BeHg3S4 (space group I-42m), (1 1 0)-oriented surface | r2SCAN | surface energy σ 0.33 J/m2
CsCl-type LaTl (space group Pm-3m), (2 1 1)-oriented surface | r2SCAN+rVV10 | surface energy σ 0.97 J/m2
IrSiZr (space group Pnma), (2 1 0)-oriented surface | r2SCAN | surface energy σ 2.16 J/m2
Al2BaO7Sb2 (space group R32), (0001)-oriented surface | r2SCAN+rVV10 | surface energy σ 0.78 J/m2
Fe11Si5 (space group I4/mmm), (1 0 1)-oriented surface | r2SCAN | surface energy σ 2.02 J/m2
Si11Y8 (space group Imm2), (1 2 3)-oriented surface | PBEsol | surface energy σ 1.22 J/m2
Ca3NPt (space group Pnma), (0 1 0)-oriented surface | r2SCAN | surface energy σ 0.82 J/m2
BaBiPd (space group Pnma), (0 1 0)-oriented surface | PBEsol | surface energy σ 0.60 J/m2